DFT results

Crystal & Space group & Case & Method & Remark & Pair interaction energy (negative = attractive) [eV] \\
\hline
Nb24Te7Br & Pmmm & intermediate pair configuration & r²SCAN+SOC & doubtful: it includes the strain energy of another functional's geometry & -0.018 \\